Simulation summary

Q: What does DFT (r2SCAN) give for a (021)-oriented surface of magnesium platinum oxide (MgPt$_3$O$_6$) (space group Cmmm) (remark: on (021), with the saddle 1.10 eV below the gas)?
A: The H$_2$O dissociation barrier starting from the gas-phase molecule at the DFT level used is 0.00 eV.